DFT results

[r2SCAN meta-GGA] NiAl (Pm-3m), in tension along [100], other stresses relaxed (remark: past the first instability in r2SCAN): ε_trans along [010] at ε_axial = +40% = -10.6 %, ε_trans along [010] at ε_axial = +42.5% = -10.8 %, ε_trans along [010] at ε_axial = +45% = -10.9 %, ε_trans along [010] at ε_axial = +47.5% = -11.1 %, ε_trans along [010] at ε_axial = +50% = -11.2 %, ε_trans along [010] at ε_axial = +52.5% = -11.3 %
[r2SCAN meta-GGA] Si (Fd-3m), tensile axis [111], superimposed isotropic tension held at 2 GPa, remaining stresses relaxed, with the hydrostatically expanded crystal as the stress and strain reference: ε_trans along [1-10] at ε_axial = +1% = -0.1 %, ε_trans along [1-10] at ε_axial = +2.5% = -0.4 %, ε_trans along [1-10] at ε_axial = +5% = -0.6 %, ε_trans along [1-10] at ε_axial = +7.5% = -0.9 %, ε_trans along [1-10] at ε_axial = +10% = -1.0 %, ε_trans along [1-10] at ε_axial = +12.5% = -1.1 %
[r2SCAN meta-GGA] In (I4/mmm), body-centred tetragonal structure, in tension along [100], other stresses relaxed (remark: in r2SCAN the structure is unstable, or nearly so, even before it's strained; past the peak, where the crystal may have given way): strain perpendicular to both the pulling direction and [010] at 2.8% axial extension = -3.7 %
[r2SCAN meta-GGA] WSi2 (I4/mmm), C11b-type structure, compressive loading in the [110] direction, uniaxial stress state: transverse strain along [001] at 12% compressive strain = 3.7 %, transverse strain along [001] at 14% compressive strain = 4.9 %
[r2SCAN meta-GGA] TaN (P-6m2), WC structure, under uniaxial compressive stress along [10-10]: transverse strain ε_⊥ orthogonal to [-12-10] and the load under an applied compressive strain of 0.8% = 0.1 %, transverse strain ε_⊥ orthogonal to [-12-10] and the load under an applied compressive strain of 2% = 0.3 %, transverse strain ε_⊥ orthogonal to [-12-10] and the load under an applied compressive strain of 4% = 0.5 %, transverse strain ε_⊥ orthogonal to [-12-10] and the load under an applied compressive strain of 6% = 0.8 %, transverse strain ε_⊥ orthogonal to [-12-10] and the load under an applied compressive strain of 8% = 1.1 %, transverse strain ε_⊥ orthogonal to [-12-10] and the load under an applied compressive strain of 10% = 1.3 %
[r2SCAN meta-GGA] CdTe (F-43m), [100] tensile deformation with full transverse and shear relaxation (remark: past the first instability in r2SCAN): ε_trans along [010] at ε_axial = +47.5% = -13.7 %
[r2SCAN meta-GGA] CoSi2 (Fm-3m), fluorite-type structure, in tension along [210], other stresses relaxed (remark: past the first instability in r2SCAN): strain perpendicular to both the pulling direction and [001] at 27.5% axial extension = -4.8 %, strain perpendicular to both the pulling direction and [001] at 30% axial extension = -5.3 %, strain perpendicular to both the pulling direction and [001] at 32.5% axial extension = -5.7 %, strain perpendicular to both the pulling direction and [001] at 35% axial extension = -6.1 %, strain perpendicular to both the pulling direction and [001] at 37.5% axial extension = -6.6 %, strain perpendicular to both the pulling direction and [001] at 40% axial extension = -7.1 %
[r2SCAN meta-GGA] InP (F-43m), in tension along [111], other stresses relaxed: strain perpendicular to both the pulling direction and [1-10] at 1% axial extension = -0.2 %, strain perpendicular to both the pulling direction and [1-10] at 2.5% axial extension = -0.5 %, strain perpendicular to both the pulling direction and [1-10] at 5% axial extension = -1.0 %, strain perpendicular to both the pulling direction and [1-10] at 7.5% axial extension = -1.4 %, strain perpendicular to both the pulling direction and [1-10] at 10% axial extension = -1.7 %, strain perpendicular to both the pulling direction and [1-10] at 12.5% axial extension = -1.9 %
[r2SCAN meta-GGA] Mo (Im-3m), [100] tensile test at a constant confining pressure of 8 GPa, other stresses relaxed, stress and strain measured from the hydrostatically compressed state: strain perpendicular to both the pulling direction and [010] at 1% axial extension = -0.3 %, strain perpendicular to both the pulling direction and [010] at 2.5% axial extension = -0.6 %, strain perpendicular to both the pulling direction and [010] at 5% axial extension = -1.2 %, strain perpendicular to both the pulling direction and [010] at 7.5% axial extension = -1.9 %, strain perpendicular to both the pulling direction and [010] at 10% axial extension = -2.5 %, strain perpendicular to both the pulling direction and [010] at 12.5% axial extension = -3.3 %
[r2SCAN meta-GGA] Si3N4 (P63/m), isostructural with β-Si3N4, [0001] tensile strain under uniaxial stress conditions: ε_trans along [2-1-10] at ε_axial = +15% = -2.9 %, ε_trans along [2-1-10] at ε_axial = +17.5% = -3.5 %, ε_trans along [2-1-10] at ε_axial = +20% = -4.2 %, ε_trans along [2-1-10] at ε_axial = +22.5% = -5.0 %, ε_trans along [2-1-10] at ε_axial = +25% = -6.0 %, ε_trans along [2-1-10] at ε_axial = +26.2% = -6.8 %
[r2SCAN meta-GGA] TiSi2 (Fddd), C54 phase, b < a < c, uniaxial tension along [101], all other stress components relaxed: strain perpendicular to both the pulling direction and [010] at 1% axial extension = -0.4 %, strain perpendicular to both the pulling direction and [010] at 2.5% axial extension = -1.0 %, strain perpendicular to both the pulling direction and [010] at 5% axial extension = -1.8 %, strain perpendicular to both the pulling direction and [010] at 7.5% axial extension = -2.5 %, strain perpendicular to both the pulling direction and [010] at 10% axial extension = -3.2 %, strain perpendicular to both the pulling direction and [010] at 12.5% axial extension = -3.9 %
[r2SCAN meta-GGA] Ge (Fd-3m), [110] tensile deformation with full transverse and shear relaxation: strain perpendicular to both the pulling direction and [001] at 30% axial extension = -0.1 %
[r2SCAN meta-GGA] CaF2 (Fm-3m), C1 (fluorite) structure, fully relaxed tensile deformation in the [100] direction (remark: past the first instability in r2SCAN): strain perpendicular to both the pulling direction and [010] at 57.5% axial extension = 2.2 %, strain perpendicular to both the pulling direction and [010] at 60% axial extension = 2.9 %
[r2SCAN meta-GGA] SiC (P63mc), 4H phase, stretched in the [2-1-13] direction, transverse and shear stresses relaxed: strain perpendicular to both the pulling direction and [01-10] at 15% axial extension = -1.9 %, strain perpendicular to both the pulling direction and [01-10] at 16.5% axial extension = -2.0 %, strain perpendicular to both the pulling direction and [01-10] at 17.5% axial extension = -2.1 %, strain perpendicular to both the pulling direction and [01-10] at 18.8% axial extension = -2.1 %, strain perpendicular to both the pulling direction and [01-10] at 20% axial extension = -2.0 %
[r2SCAN meta-GGA] Pd (Fm-3m), [110] tensile deformation with full transverse and shear relaxation (remark: a lower, probably false magnetic state was set aside; run without spin, though a magnetic state lies lower at the highest stress): strain perpendicular to both the pulling direction and [001] at 8.1% axial extension = 1.5 %, strain perpendicular to both the pulling direction and [001] at 8.8% axial extension = 1.6 %, strain perpendicular to both the pulling direction and [001] at 9.4% axial extension = 1.6 %, strain perpendicular to both the pulling direction and [001] at 10% axial extension = 1.7 %, strain perpendicular to both the pulling direction and [001] at 10.6% axial extension = 1.8 %, strain perpendicular to both the pulling direction and [001] at 11.2% axial extension = 1.9 %
[r2SCAN meta-GGA] Ti (P63/mmc), [0001] tensile deformation with full transverse and shear relaxation (remark: in r2SCAN the structure is unstable, or nearly so, even before it's strained): strain perpendicular to both the pulling direction and [2-1-10] at 15% axial extension = -4.0 %, strain perpendicular to both the pulling direction and [2-1-10] at 17.5% axial extension = -4.8 %, strain perpendicular to both the pulling direction and [2-1-10] at 20% axial extension = -5.5 %, strain perpendicular to both the pulling direction and [2-1-10] at 22.5% axial extension = -6.1 %, strain perpendicular to both the pulling direction and [2-1-10] at 25% axial extension = -6.5 %, strain perpendicular to both the pulling direction and [2-1-10] at 27.5% axial extension = -6.9 %